Relaxed structures from a DFT study of these cases:
- the etch step (*Si)2SnCl2 + Cl2(g) → (*Si)SnCl3 + *SiCl (Cl2 breaking the Sn-Si back bond; once the site has reacted with 1 Cl2; Sn in place of the reacting Si atom) on Si(100)-(2×1), with one Cl on each dimer atom
- the etch step Cl2(g) → Cl (on the site's neighbour Si and the site's own Sn) + Cl (on the site's own Sn), with the surface's Si-Sn (the named bond) parted (the first reaction of Cl2 near the Sn-Si back bond of (*Si)2SnCl2; once the site has reacted with 1 Cl2; Sn in place of the reacting Si atom) on Si(100)-(2×1), with one Cl on each dimer atom

They can include metastable forms, forms that only their symmetry keeps from distorting, and reference structures, such as a clean host or a free molecule. Many lattices were held, and may come from another functional. Learned potentials proposed many of the starting structures, and made any amorphous part.

A slab (12 Cl, 16 H, 55 Si and 1 Sn atoms), relaxed in r2SCAN+rVV10 with the first 32 atoms held:
84
Lattice="10.8715 0 0 0 10.8715 0 0 0 27.5" pbc="T T F"
H 0.81 0.81 6
H 6.24 0.8 6
H 1.91 1.91 6
H 7.35 1.91 6
H 3.52 3.52 6
H 8.96 3.52 6
H 4.63 4.63 6
H 10.07 4.63 6
H 0.8 6.24 6
H 6.24 6.24 6
H 1.91 7.35 6
H 7.35 7.35 6
H 3.52 8.96 6
H 8.96 8.96 6
H 4.63 10.07 6
H 10.07 10.07 6
Si 0 0 6.93
Si 5.44 0 6.93
Si 2.72 2.72 6.93
Si 8.15 2.72 6.93
Si 0 5.44 6.93
Si 5.44 5.44 6.93
Si 2.72 8.15 6.93
Si 8.15 8.15 6.93
Si 4.08 1.36 8.29
Si 9.51 1.36 8.29
Si 1.36 4.08 8.29
Si 6.79 4.08 8.29
Si 4.08 6.79 8.29
Si 9.51 6.79 8.29
Si 1.36 9.51 8.29
Si 6.79 9.51 8.29
Si 8.142 0.009 9.644
Si 10.852 2.747 9.633
Si 2.688 5.461 9.638
Si 0.022 8.124 9.649
Si 5.433 8.152 9.64
Si 2.735 10.862 9.634
Si 5.46 2.704 9.652
Si 8.148 5.419 9.668
Si 1.355 1.375 10.919
Si 4.067 4.096 10.92
Si 9.507 9.491 10.935
Si 6.766 6.786 10.997
Si 4.103 9.516 11.014
Si 6.819 1.366 11.067
Si 9.519 4.077 11.063
Si 1.348 6.769 11.085
Si 10.85 0.028 12.226
Si 2.736 2.731 12.236
Si 5.328 5.449 12.331
Si 8.195 8.108 12.296
Si 2.733 8.188 12.39
Si 5.483 10.829 12.417
Si 8.182 2.721 12.472
Si 10.862 5.397 12.501
Si 4.025 1.356 13.609
Si 1.325 9.591 13.617
Si 1.362 3.88 13.739
Si 6.752 4.181 13.686
Si 6.908 9.452 13.725
Si 9.558 1.26 13.773
Si 9.489 6.816 13.836
Si 4.096 6.887 13.795
Si 2.282 0.448 14.877
Si 5.398 2.724 14.895
Si 10.474 8.68 14.89
Si 0.519 2.077 14.973
Si 7.599 5.958 14.987
Si 5.951 7.726 14.965
Si 8.723 10.285 14.966
Sn 2.438 5.557 15.398
Cl 6.592 1.578 16.084
Cl 0.055 5.568 16.05
Cl 4.292 3.699 16.377
Cl 2.984 0.028 16.757
Cl 0.359 8.607 16.802
Cl 7.797 5.376 16.949
Cl 5.524 8.285 16.888
Cl 0.146 2.365 16.971
Cl 8.497 10.383 17.017
Cl 2.882 6.111 17.665
Cl 2.774 8.67 19.428
Cl 2.693 10.396 20.429

A slab (12 Cl, 16 H, 55 Si and 1 Sn atoms), relaxed in r2SCAN+rVV10 with the first 32 atoms held:
84
Lattice="10.8715 0 0 0 10.8715 0 0 0 27.5" pbc="T T F"
H 0.81 0.81 6
H 6.24 0.8 6
H 1.91 1.91 6
H 7.35 1.91 6
H 3.52 3.52 6
H 8.96 3.52 6
H 4.63 4.63 6
H 10.07 4.63 6
H 0.8 6.24 6
H 6.24 6.24 6
H 1.91 7.35 6
H 7.35 7.35 6
H 3.52 8.96 6
H 8.96 8.96 6
H 4.63 10.07 6
H 10.07 10.07 6
Si 0 0 6.93
Si 5.44 0 6.93
Si 2.72 2.72 6.93
Si 8.15 2.72 6.93
Si 0 5.44 6.93
Si 5.44 5.44 6.93
Si 2.72 8.15 6.93
Si 8.15 8.15 6.93
Si 4.08 1.36 8.29
Si 9.51 1.36 8.29
Si 1.36 4.08 8.29
Si 6.79 4.08 8.29
Si 4.08 6.79 8.29
Si 9.51 6.79 8.29
Si 1.36 9.51 8.29
Si 6.79 9.51 8.29
Si 8.141 0.009 9.644
Si 10.853 2.746 9.633
Si 2.689 5.461 9.639
Si 0.023 8.124 9.649
Si 5.433 8.153 9.641
Si 2.735 10.862 9.634
Si 5.459 2.704 9.653
Si 8.148 5.419 9.667
Si 1.356 1.374 10.92
Si 4.067 4.094 10.921
Si 9.508 9.49 10.935
Si 6.767 6.786 10.997
Si 4.103 9.518 11.015
Si 6.818 1.365 11.067
Si 9.519 4.077 11.061
Si 1.349 6.77 11.085
Si 10.852 0.024 12.227
Si 2.735 2.73 12.239
Si 5.33 5.449 12.33
Si 8.196 8.108 12.296
Si 2.736 8.188 12.39
Si 5.481 10.831 12.421
Si 8.183 2.72 12.468
Si 10.86 5.398 12.499
Si 4.022 1.359 13.616
Si 1.326 9.589 13.621
Si 1.357 3.88 13.737
Si 6.755 4.179 13.684
Si 6.907 9.449 13.725
Si 9.555 1.257 13.769
Si 9.489 6.814 13.838
Si 4.094 6.881 13.791
Si 2.275 0.45 14.882
Si 5.4 2.727 14.898
Si 10.473 8.678 14.894
Si 0.511 2.079 14.97
Si 7.597 5.957 14.986
Si 5.948 7.723 14.963
Si 8.722 10.284 14.967
Sn 2.436 5.556 15.391
Cl 0.041 5.565 16.035
Cl 6.582 1.57 16.088
Cl 4.308 3.723 16.377
Cl 2.979 0.028 16.767
Cl 0.355 8.599 16.809
Cl 7.791 5.377 16.949
Cl 5.538 8.292 16.887
Cl 0.122 2.369 16.965
Cl 8.504 10.387 17.019
Cl 2.872 6.162 17.625
Cl 3.133 9.147 19.665
Cl 4.236 7.754 20.554

A slab (12 Cl, 16 H, 55 Si and 1 Sn atoms), relaxed in r2SCAN+rVV10 with the first 32 atoms held:
84
Lattice="10.8715 0 0 0 10.8715 0 0 0 27.5" pbc="T T F"
H 0.81 0.81 6
H 6.24 0.8 6
H 1.91 1.91 6
H 7.35 1.91 6
H 3.52 3.52 6
H 8.96 3.52 6
H 4.63 4.63 6
H 10.07 4.63 6
H 0.8 6.24 6
H 6.24 6.24 6
H 1.91 7.35 6
H 7.35 7.35 6
H 3.52 8.96 6
H 8.96 8.96 6
H 4.63 10.07 6
H 10.07 10.07 6
Si 0 0 6.93
Si 5.44 0 6.93
Si 2.72 2.72 6.93
Si 8.15 2.72 6.93
Si 0 5.44 6.93
Si 5.44 5.44 6.93
Si 2.72 8.15 6.93
Si 8.15 8.15 6.93
Si 4.08 1.36 8.29
Si 9.51 1.36 8.29
Si 1.36 4.08 8.29
Si 6.79 4.08 8.29
Si 4.08 6.79 8.29
Si 9.51 6.79 8.29
Si 1.36 9.51 8.29
Si 6.79 9.51 8.29
Si 8.13 0.017 9.649
Si 0 2.713 9.645
Si 8.173 5.406 9.605
Si 2.706 5.452 9.638
Si 0.025 8.124 9.64
Si 5.413 8.177 9.639
Si 2.732 0.014 9.678
Si 5.437 2.7 9.666
Si 6.844 6.815 10.878
Si 9.537 9.519 10.918
Si 1.389 1.423 11.03
Si 9.449 4.01 10.998
Si 4.067 4.102 10.962
Si 6.763 1.334 11.084
Si 1.373 6.778 11.059
Si 4.081 9.516 11.076
Si 5.519 5.447 12.184
Si 8.155 8.178 12.238
Si 10.779 5.396 12.311
Si 0.04 10.832 12.267
Si 2.709 2.87 12.421
Si 8.135 2.663 12.471
Si 2.735 8.15 12.465
Si 5.409 10.869 12.521
Si 9.461 6.809 13.622
Si 4.358 6.863 13.621
Si 9.501 1.151 13.702
Si 6.732 4.127 13.701
Si 3.975 1.445 13.79
Si 1.026 3.968 13.778
Si 1.351 9.549 13.782
Si 6.896 9.458 13.77
Cl 3.685 5.276 14.783
Si 0.333 2.063 14.941
Si 7.739 5.867 14.888
Si 10.43 8.517 14.88
Si 2.167 0.536 15
Si 6.119 7.624 14.964
Si 8.754 10.203 14.976
Si 5.389 2.778 15.117
Cl 0.825 5.253 15.465
Cl 6.806 1.512 15.895
Cl 2.945 8.265 15.859
Cl 8.228 5.252 16.789
Cl 10.638 2.465 16.874
Cl 4.559 3.396 16.912
Cl 10.708 7.959 16.892
Cl 2.61 0.374 16.996
Cl 5.881 7.91 17.005
Cl 8.602 10.377 17.032
Sn 2.577 6.877 17.862
Cl 2.709 8.653 19.432

A slab (12 Cl, 16 H, 55 Si and 1 Sn atoms), relaxed in r2SCAN+rVV10 with the first 32 atoms held:
84
Lattice="10.8715 0 0 0 10.8715 0 0 0 27.5" pbc="T T F"
H 0.81 0.81 6
H 6.24 0.8 6
H 1.91 1.91 6
H 7.35 1.91 6
H 3.52 3.52 6
H 8.96 3.52 6
H 4.63 4.63 6
H 10.07 4.63 6
H 0.8 6.24 6
H 6.24 6.24 6
H 1.91 7.35 6
H 7.35 7.35 6
H 3.52 8.96 6
H 8.96 8.96 6
H 4.63 10.07 6
H 10.07 10.07 6
Si 0 0 6.93
Si 5.44 0 6.93
Si 2.72 2.72 6.93
Si 8.15 2.72 6.93
Si 0 5.44 6.93
Si 5.44 5.44 6.93
Si 2.72 8.15 6.93
Si 8.15 8.15 6.93
Si 4.08 1.36 8.29
Si 9.51 1.36 8.29
Si 1.36 4.08 8.29
Si 6.79 4.08 8.29
Si 4.08 6.79 8.29
Si 9.51 6.79 8.29
Si 1.36 9.51 8.29
Si 6.79 9.51 8.29
Si 8.128 0.017 9.643
Si 10.87 2.738 9.619
Si 2.703 5.461 9.649
Si 0.026 8.122 9.641
Si 2.746 10.835 9.637
Si 5.45 2.706 9.651
Si 8.137 5.427 9.652
Si 5.422 8.169 9.67
Si 1.359 1.338 10.897
Si 4.072 4.087 10.945
Si 9.503 9.488 10.906
Si 9.53 4.093 11.001
Si 6.761 6.782 11.006
Si 6.787 1.364 11.07
Si 1.374 6.796 11.084
Si 4.097 9.533 11.095
Si 2.702 2.705 12.215
Si 10.867 10.851 12.204
Si 8.166 8.156 12.277
Si 8.231 2.706 12.377
Si 5.386 5.4 12.369
Si 10.832 5.449 12.428
Si 5.417 0.059 12.52
Si 2.74 8.163 12.486
Si 1.231 3.852 13.586
Si 9.53 1.218 13.674
Si 6.935 4.162 13.664
Si 6.847 9.465 13.727
Si 1.356 9.65 13.685
Si 3.989 1.546 13.779
Si 9.538 6.921 13.767
Si 4.119 6.78 13.856
Si 0.367 2.13 14.938
Si 7.751 5.997 14.95
Si 10.468 8.761 14.926
Si 8.659 10.309 14.936
Si 2.219 0.559 14.984
Si 5.512 2.934 15.008
Si 5.992 7.665 14.951
Sn 2.553 5.149 15.311
Cl 0.484 5.857 16.189
Cl 6.28 1.558 16.286
Cl 5.254 4.57 16.329
Cl 10.308 2.564 16.719
Cl 2.858 10.834 16.842
Cl 8.243 5.644 16.916
Cl 5.548 8.184 16.905
Cl 0.174 8.782 16.903
Cl 2.584 3.413 16.994
Cl 8.349 10.43 16.972
Cl 3.214 6.89 18.283
Cl 1.778 6.158 19.464

A slab (12 Cl, 16 H, 55 Si and 1 Sn atoms), relaxed in r2SCAN+rVV10 with the first 32 atoms held:
84
Lattice="10.8715 0 0 0 10.8715 0 0 0 27.5" pbc="T T F"
H 0.81 0.81 6
H 6.24 0.8 6
H 1.91 1.91 6
H 7.35 1.91 6
H 3.52 3.52 6
H 8.96 3.52 6
H 4.63 4.63 6
H 10.07 4.63 6
H 0.8 6.24 6
H 6.24 6.24 6
H 1.91 7.35 6
H 7.35 7.35 6
H 3.52 8.96 6
H 8.96 8.96 6
H 4.63 10.07 6
H 10.07 10.07 6
Si 0 0 6.93
Si 5.44 0 6.93
Si 2.72 2.72 6.93
Si 8.15 2.72 6.93
Si 0 5.44 6.93
Si 5.44 5.44 6.93
Si 2.72 8.15 6.93
Si 8.15 8.15 6.93
Si 4.08 1.36 8.29
Si 9.51 1.36 8.29
Si 1.36 4.08 8.29
Si 6.79 4.08 8.29
Si 4.08 6.79 8.29
Si 9.51 6.79 8.29
Si 1.36 9.51 8.29
Si 6.79 9.51 8.29
Si 2.714 0.041 9.626
Si 8.13 0.007 9.637
Si 10.87 2.747 9.638
Si 2.695 5.442 9.649
Si 0.031 8.094 9.641
Si 5.432 8.165 9.638
Si 5.439 2.703 9.656
Si 8.167 5.411 9.678
Si 9.494 9.454 10.887
Si 1.353 1.401 10.978
Si 4.02 4.041 10.964
Si 6.743 6.76 10.988
Si 4.119 9.606 10.959
Si 6.811 1.378 11.056
Si 9.586 4.093 11.08
Si 1.36 6.748 11.096
Si 2.749 8.263 12.25
Si 10.829 10.841 12.175
Si 5.341 5.368 12.324
Si 8.178 8.092 12.26
Si 5.453 0.027 12.448
Si 8.229 2.711 12.406
Si 2.691 2.75 12.403
Si 0.047 5.378 12.608
Si 4.171 7.006 13.592
Si 1.319 9.571 13.57
Si 9.517 1.185 13.678
Si 6.851 4.138 13.652
Si 6.895 9.467 13.66
Si 4.022 1.401 13.768
Si 9.476 6.823 13.8
Si 1.325 3.862 14.012
Si 2.253 0.36 14.922
Si 5.98 7.728 14.871
Si 10.459 8.659 14.869
Si 8.679 10.251 14.919
Si 0.404 1.911 14.977
Si 5.45 2.846 14.968
Si 7.608 5.969 14.957
Cl 2.631 6.902 15.055
Cl 4.694 4.544 15.948
Cl 6.367 1.79 16.435
Sn 1.992 4.576 16.544
Cl 2.861 10.397 16.686
Cl 10.597 5.132 16.825
Cl 5.39 8.145 16.78
Cl 0.139 8.386 16.819
Cl 10.446 1.9 16.861
Cl 8.234 10.249 16.928
Cl 7.649 5.551 16.965
Cl 2.645 2.609 17.673
Cl 2.775 6.032 18.218

A slab (12 Cl, 16 H, 55 Si and 1 Sn atoms), relaxed in r2SCAN+rVV10 with the first 32 atoms held:
84
Lattice="10.8715 0 0 0 10.8715 0 0 0 27.5" pbc="T T F"
H 0.81 0.81 6
H 6.24 0.8 6
H 1.91 1.91 6
H 7.35 1.91 6
H 3.52 3.52 6
H 8.96 3.52 6
H 4.63 4.63 6
H 10.07 4.63 6
H 0.8 6.24 6
H 6.24 6.24 6
H 1.91 7.35 6
H 7.35 7.35 6
H 3.52 8.96 6
H 8.96 8.96 6
H 4.63 10.07 6
H 10.07 10.07 6
Si 0 0 6.93
Si 5.44 0 6.93
Si 2.72 2.72 6.93
Si 8.15 2.72 6.93
Si 0 5.44 6.93
Si 5.44 5.44 6.93
Si 2.72 8.15 6.93
Si 8.15 8.15 6.93
Si 4.08 1.36 8.29
Si 9.51 1.36 8.29
Si 1.36 4.08 8.29
Si 6.79 4.08 8.29
Si 4.08 6.79 8.29
Si 9.51 6.79 8.29
Si 1.36 9.51 8.29
Si 6.79 9.51 8.29
Si 8.14 0.009 9.644
Si 10.854 2.745 9.633
Si 2.689 5.46 9.641
Si 0.025 8.121 9.647
Si 5.432 8.155 9.641
Si 2.735 10.864 9.633
Si 5.456 2.706 9.653
Si 8.15 5.419 9.666
Si 1.356 1.374 10.922
Si 4.062 4.091 10.927
Si 9.508 9.486 10.928
Si 6.767 6.784 10.993
Si 4.101 9.521 11.016
Si 6.813 1.366 11.066
Si 9.523 4.078 11.06
Si 1.351 6.77 11.088
Si 10.853 0.016 12.221
Si 2.729 2.728 12.251
Si 5.332 5.45 12.328
Si 8.197 8.107 12.29
Si 2.736 8.191 12.392
Si 5.475 10.837 12.425
Si 8.182 2.72 12.46
Si 10.864 5.395 12.503
Si 4.017 1.361 13.636
Si 1.324 9.589 13.628
Si 9.55 1.249 13.749
Si 6.76 4.179 13.678
Si 6.905 9.449 13.714
Si 1.357 3.884 13.755
Si 9.487 6.813 13.831
Si 4.097 6.883 13.788
Si 2.268 0.446 14.903
Si 5.403 2.741 14.902
Si 10.465 8.675 14.892
Si 0.495 2.071 14.961
Si 7.6 5.955 14.983
Si 5.954 7.725 14.956
Si 8.715 10.283 14.96
Sn 2.446 5.568 15.4
Cl 6.577 1.584 16.099
Cl 0.064 5.54 16.072
Cl 4.339 3.777 16.375
Cl 2.937 0.016 16.795
Cl 0.321 8.589 16.813
Cl 10.838 2.317 16.938
Cl 7.798 5.374 16.945
Cl 5.573 8.324 16.876
Cl 8.488 10.387 17.01
Cl 2.918 6.28 17.595
Cl 2.155 2.996 18.994
Cl 3.674 3.597 20.141

A slab (12 Cl, 16 H, 55 Si and 1 Sn atoms), relaxed in r2SCAN+rVV10 with the first 32 atoms held:
84
Lattice="10.8715 0 0 0 10.8715 0 0 0 27.5" pbc="T T F"
H 0.81 0.81 6
H 6.24 0.8 6
H 1.91 1.91 6
H 7.35 1.91 6
H 3.52 3.52 6
H 8.96 3.52 6
H 4.63 4.63 6
H 10.07 4.63 6
H 0.8 6.24 6
H 6.24 6.24 6
H 1.91 7.35 6
H 7.35 7.35 6
H 3.52 8.96 6
H 8.96 8.96 6
H 4.63 10.07 6
H 10.07 10.07 6
Si 0 0 6.93
Si 5.44 0 6.93
Si 2.72 2.72 6.93
Si 8.15 2.72 6.93
Si 0 5.44 6.93
Si 5.44 5.44 6.93
Si 2.72 8.15 6.93
Si 8.15 8.15 6.93
Si 4.08 1.36 8.29
Si 9.51 1.36 8.29
Si 1.36 4.08 8.29
Si 6.79 4.08 8.29
Si 4.08 6.79 8.29
Si 9.51 6.79 8.29
Si 1.36 9.51 8.29
Si 6.79 9.51 8.29
Si 8.141 0.009 9.645
Si 10.853 2.745 9.634
Si 2.689 5.46 9.64
Si 0.024 8.123 9.648
Si 5.433 8.154 9.641
Si 2.735 10.863 9.634
Si 5.458 2.705 9.653
Si 8.149 5.419 9.667
Si 1.357 1.374 10.921
Si 4.066 4.093 10.924
Si 9.51 9.489 10.933
Si 6.768 6.786 10.994
Si 4.102 9.519 11.015
Si 6.815 1.366 11.066
Si 9.52 4.078 11.062
Si 1.35 6.771 11.087
Si 10.855 0.021 12.227
Si 2.734 2.729 12.245
Si 5.332 5.45 12.327
Si 8.198 8.108 12.293
Si 2.736 8.191 12.392
Si 5.478 10.834 12.422
Si 8.181 2.721 12.467
Si 10.863 5.397 12.501
Si 4.02 1.357 13.627
Si 1.328 9.59 13.629
Si 1.358 3.881 13.743
Si 6.755 4.181 13.683
Si 6.908 9.451 13.718
Si 9.555 1.256 13.761
Si 9.49 6.815 13.835
Si 4.099 6.883 13.788
Si 2.272 0.45 14.898
Si 5.397 2.735 14.901
Si 10.469 8.678 14.895
Si 0.505 2.078 14.97
Si 7.601 5.957 14.984
Si 5.955 7.726 14.957
Si 8.72 10.287 14.963
Sn 2.444 5.562 15.391
Cl 6.584 1.586 16.095
Cl 0.061 5.563 16.058
Cl 4.303 3.728 16.381
Cl 2.954 0.028 16.791
Cl 0.331 8.6 16.816
Cl 7.801 5.376 16.947
Cl 5.567 8.317 16.879
Cl 0.076 2.365 16.954
Cl 8.497 10.396 17.014
Cl 2.913 6.233 17.603
Cl 2.612 2.856 19.523
Cl 1.091 4.041 20

A slab (12 Cl, 16 H, 55 Si and 1 Sn atoms), relaxed in r2SCAN+rVV10 with the first 32 atoms held:
84
Lattice="10.8715 0 0 0 10.8715 0 0 0 27.5" pbc="T T F"
H 0.81 0.81 6
H 6.24 0.8 6
H 1.91 1.91 6
H 7.35 1.91 6
H 3.52 3.52 6
H 8.96 3.52 6
H 4.63 4.63 6
H 10.07 4.63 6
H 0.8 6.24 6
H 6.24 6.24 6
H 1.91 7.35 6
H 7.35 7.35 6
H 3.52 8.96 6
H 8.96 8.96 6
H 4.63 10.07 6
H 10.07 10.07 6
Si 0 0 6.93
Si 5.44 0 6.93
Si 2.72 2.72 6.93
Si 8.15 2.72 6.93
Si 0 5.44 6.93
Si 5.44 5.44 6.93
Si 2.72 8.15 6.93
Si 8.15 8.15 6.93
Si 4.08 1.36 8.29
Si 9.51 1.36 8.29
Si 1.36 4.08 8.29
Si 6.79 4.08 8.29
Si 4.08 6.79 8.29
Si 9.51 6.79 8.29
Si 1.36 9.51 8.29
Si 6.79 9.51 8.29
Si 8.141 0.009 9.645
Si 10.853 2.746 9.633
Si 2.689 5.46 9.64
Si 0.024 8.122 9.647
Si 5.433 8.154 9.641
Si 2.735 10.862 9.633
Si 5.457 2.705 9.652
Si 8.149 5.419 9.666
Si 1.355 1.373 10.919
Si 4.065 4.092 10.924
Si 9.51 9.488 10.931
Si 6.768 6.786 10.993
Si 4.102 9.519 11.017
Si 6.814 1.366 11.066
Si 9.52 4.078 11.061
Si 1.351 6.771 11.087
Si 10.854 0.02 12.225
Si 2.732 2.726 12.242
Si 5.333 5.45 12.327
Si 8.197 8.108 12.292
Si 2.735 8.19 12.394
Si 5.476 10.836 12.424
Si 8.18 2.721 12.465
Si 10.863 5.397 12.5
Si 4.015 1.358 13.629
Si 1.327 9.591 13.63
Si 1.354 3.876 13.74
Si 6.756 4.181 13.683
Si 6.908 9.452 13.717
Si 9.553 1.254 13.755
Si 9.49 6.816 13.831
Si 4.104 6.885 13.789
Si 2.268 0.452 14.902
Si 5.394 2.739 14.9
Si 10.467 8.679 14.893
Si 0.496 2.076 14.97
Si 7.605 5.956 14.985
Si 5.959 7.726 14.959
Si 8.718 10.288 14.961
Sn 2.452 5.553 15.383
Cl 6.575 1.586 16.093
Cl 0.084 5.562 16.071
Cl 4.305 3.74 16.384
Cl 2.94 0.042 16.799
Cl 0.325 8.602 16.813
Cl 7.812 5.373 16.945
Cl 5.573 8.32 16.88
Cl 0.052 2.351 16.95
Cl 8.494 10.4 17.01
Cl 2.926 6.282 17.601
Cl 2.335 3.887 19.256
Cl 2.003 2.166 20.235

A slab (12 Cl, 16 H, 55 Si and 1 Sn atoms), relaxed in r2SCAN+rVV10 with the first 32 atoms held:
84
Lattice="10.8715 0 0 0 10.8715 0 0 0 27.5" pbc="T T F"
H 0.81 0.81 6
H 6.24 0.8 6
H 1.91 1.91 6
H 7.35 1.91 6
H 3.52 3.52 6
H 8.96 3.52 6
H 4.63 4.63 6
H 10.07 4.63 6
H 0.8 6.24 6
H 6.24 6.24 6
H 1.91 7.35 6
H 7.35 7.35 6
H 3.52 8.96 6
H 8.96 8.96 6
H 4.63 10.07 6
H 10.07 10.07 6
Si 0 0 6.93
Si 5.44 0 6.93
Si 2.72 2.72 6.93
Si 8.15 2.72 6.93
Si 0 5.44 6.93
Si 5.44 5.44 6.93
Si 2.72 8.15 6.93
Si 8.15 8.15 6.93
Si 4.08 1.36 8.29
Si 9.51 1.36 8.29
Si 1.36 4.08 8.29
Si 6.79 4.08 8.29
Si 4.08 6.79 8.29
Si 9.51 6.79 8.29
Si 1.36 9.51 8.29
Si 6.79 9.51 8.29
Si 2.73 0.016 9.646
Si 8.128 0.018 9.644
Si 10.867 2.731 9.638
Si 8.166 5.411 9.648
Si 2.697 5.453 9.645
Si 0.022 8.119 9.641
Si 5.418 8.171 9.636
Si 5.449 2.695 9.659
Si 4.047 4.065 10.945
Si 6.775 6.784 10.935
Si 9.51 9.497 10.908
Si 1.366 1.395 10.978
Si 9.514 4.043 11.044
Si 4.112 9.565 11.025
Si 6.793 1.353 11.085
Si 1.364 6.782 11.079
Si 8.141 8.15 12.231
Si 0 10.85 12.224
Si 5.421 5.394 12.26
Si 2.703 2.775 12.366
Si 10.837 5.403 12.448
Si 2.748 8.229 12.368
Si 5.44 0.006 12.501
Si 8.186 2.686 12.459
Si 4.193 6.869 13.598
Si 9.554 1.196 13.724
Si 6.781 4.128 13.695
Si 9.428 6.823 13.67
Si 6.877 9.427 13.745
Si 1.335 9.581 13.674
Si 4 1.424 13.781
Si 1.247 3.961 13.819
Cl 2.657 5.786 14.722
Si 10.474 8.541 14.845
Si 7.659 5.922 14.94
Si 2.22 0.458 14.993
Si 0.432 2.089 15
Si 5.957 7.637 14.964
Si 8.753 10.199 14.971
Si 5.42 2.806 15.055
Cl 6.619 1.509 16.089
Cl 4.608 3.991 16.498
Cl 0.198 7.958 16.713
Cl 10.437 2.356 16.839
Cl 8.182 5.42 16.845
Cl 5.468 8.168 16.864
Cl 2.736 10.75 16.878
Cl 8.555 10.26 17.018
Sn 1.405 4.716 17.779
Cl 2.956 6.46 18.329
Cl 2.396 2.902 18.964
Cl 10.501 5.265 19.26

A slab (12 Cl, 16 H, 55 Si and 1 Sn atoms), relaxed in r2SCAN+rVV10 with the first 32 atoms held:
84
Lattice="10.8715 0 0 0 10.8715 0 0 0 27.5" pbc="T T F"
H 0.81 0.81 6
H 6.24 0.8 6
H 1.91 1.91 6
H 7.35 1.91 6
H 3.52 3.52 6
H 8.96 3.52 6
H 4.63 4.63 6
H 10.07 4.63 6
H 0.8 6.24 6
H 6.24 6.24 6
H 1.91 7.35 6
H 7.35 7.35 6
H 3.52 8.96 6
H 8.96 8.96 6
H 4.63 10.07 6
H 10.07 10.07 6
Si 0 0 6.93
Si 5.44 0 6.93
Si 2.72 2.72 6.93
Si 8.15 2.72 6.93
Si 0 5.44 6.93
Si 5.44 5.44 6.93
Si 2.72 8.15 6.93
Si 8.15 8.15 6.93
Si 4.08 1.36 8.29
Si 9.51 1.36 8.29
Si 1.36 4.08 8.29
Si 6.79 4.08 8.29
Si 4.08 6.79 8.29
Si 9.51 6.79 8.29
Si 1.36 9.51 8.29
Si 6.79 9.51 8.29
Si 8.13 0.018 9.645
Si 10.856 2.73 9.626
Si 2.713 5.451 9.642
Si 0.038 8.121 9.638
Si 2.748 10.849 9.619
Si 5.453 2.714 9.661
Si 8.119 5.43 9.674
Si 5.425 8.161 9.658
Si 1.351 1.322 10.894
Si 9.515 9.489 10.899
Si 4.074 4.096 10.965
Si 9.496 4.061 11.023
Si 6.707 6.768 11.043
Si 4.13 9.567 11.041
Si 6.791 1.367 11.077
Si 1.411 6.804 11.067
Si 2.724 2.671 12.194
Si 8.167 8.145 12.24
Si 10.867 10.846 12.227
Si 10.865 5.418 12.37
Si 2.784 8.233 12.41
Si 5.459 0.029 12.517
Si 8.163 2.713 12.452
Si 5.289 5.428 12.471
Si 1.236 3.823 13.542
Si 9.532 1.221 13.7
Si 9.502 6.821 13.652
Si 6.993 9.516 13.74
Si 1.345 9.585 13.68
Si 3.983 1.461 13.757
Si 6.777 4.132 13.754
Si 4.223 7.104 13.909
Si 2.19 0.506 14.948
Si 0.408 2.123 14.887
Si 7.772 5.91 14.938
Si 10.491 8.548 14.867
Cl 2.443 4.67 14.967
Si 6.213 7.735 14.972
Si 8.838 10.267 14.967
Si 5.414 2.789 15.106
Cl 3.075 7.437 15.67
Cl 6.475 1.304 16.043
Cl 4.825 3.916 16.73
Cl 10.846 2.803 16.767
Cl 0.06 7.949 16.775
Cl 2.68 0.052 16.882
Cl 8.276 5.398 16.859
Cl 5.967 8.3 16.946
Cl 8.821 10.559 17.009
Cl 1.751 5.321 18.605
Sn 3.803 6.48 18.991
Cl 2.849 8.604 19.483

A slab (12 Cl, 16 H, 55 Si and 1 Sn atoms), relaxed in r2SCAN+rVV10 with the first 32 atoms held:
84
Lattice="10.8715 0 0 0 10.8715 0 0 0 27.5" pbc="T T F"
H 0.81 0.81 6
H 6.24 0.8 6
H 1.91 1.91 6
H 7.35 1.91 6
H 3.52 3.52 6
H 8.96 3.52 6
H 4.63 4.63 6
H 10.07 4.63 6
H 0.8 6.24 6
H 6.24 6.24 6
H 1.91 7.35 6
H 7.35 7.35 6
H 3.52 8.96 6
H 8.96 8.96 6
H 4.63 10.07 6
H 10.07 10.07 6
Si 0 0 6.93
Si 5.44 0 6.93
Si 2.72 2.72 6.93
Si 8.15 2.72 6.93
Si 0 5.44 6.93
Si 5.44 5.44 6.93
Si 2.72 8.15 6.93
Si 8.15 8.15 6.93
Si 4.08 1.36 8.29
Si 9.51 1.36 8.29
Si 1.36 4.08 8.29
Si 6.79 4.08 8.29
Si 4.08 6.79 8.29
Si 9.51 6.79 8.29
Si 1.36 9.51 8.29
Si 6.79 9.51 8.29
Si 8.131 0.023 9.646
Si 2.704 5.443 9.64
Si 8.168 5.408 9.618
Si 0.029 8.116 9.636
Si 5.421 8.168 9.633
Si 2.726 0.025 9.676
Si 5.443 2.701 9.659
Si 10.863 2.726 9.653
Si 6.829 6.805 10.902
Si 9.536 9.514 10.899
Si 1.39 1.446 11.036
Si 9.442 4.017 11.027
Si 4.067 4.085 10.959
Si 4.09 9.517 11.039
Si 6.786 1.363 11.08
Si 1.349 6.746 11.061
Si 5.485 5.43 12.206
Si 8.18 8.165 12.23
Si 0.01 10.863 12.238
Si 10.777 5.369 12.372
Si 2.73 8.144 12.395
Si 8.12 2.698 12.524
Si 2.744 2.86 12.453
Si 5.441 10.863 12.458
Si 4.343 6.913 13.57
Si 9.519 1.173 13.741
Si 9.443 6.803 13.669
Si 1.332 9.533 13.657
Si 6.948 9.51 13.707
Si 4.026 1.378 13.761
Si 1.059 3.934 13.838
Si 6.685 4.166 13.777
Si 2.238 0.395 14.945
Si 7.658 5.964 14.949
Si 6.053 7.762 14.89
Si 10.475 8.533 14.857
Si 0.429 1.977 14.958
Si 8.775 10.203 14.974
Si 5.354 2.735 15.136
Cl 3.637 5.676 15.055
Cl 0.801 5.164 15.541
Cl 6.859 1.675 16.042
Cl 4.212 3.247 16.768
Cl 0.209 8.088 16.774
Cl 5.379 8.212 16.773
Cl 10.744 2.307 16.919
Cl 8.134 5.47 16.883
Cl 2.722 10.759 16.867
Cl 8.52 10.247 17.019
Sn 1.039 4.651 18.98
Cl 2.242 2.737 19.737
Cl 9.76 4.059 19.823
